Calculated properties

Q: What does MS0 give for HfTi3Ru2 in Amm2, no. 38 (remark: doubtful: it includes the strain energy of another functional's geometry)?
A: The energy of mixing from Hf2Ru and Ti2Ru in the I4/mmm structure is 15.80 meV/atom.